crystal, case, theory, isotropic ¹⁷O hyperfine coupling a [MHz], axial ¹⁷O hyperfine coupling b (A∥ = a + 2b) [MHz], quadrupole coupling eQVzz/h of ¹⁷O [MHz], net spin on the atom (in its Voronoi cell) [electrons]
α-quartz silicon(IV) oxide, "O self-interstitial complexed with interstitial H, charge 0, spin 1/2, about C1 symmetry, nucleus: O with 2 Si at 1.64 to 1.68 Å, 2.08 Å from the atom with the most spin", PBEsol on HSE06 geometries, -18.9, -47.6, 4.41, 0.280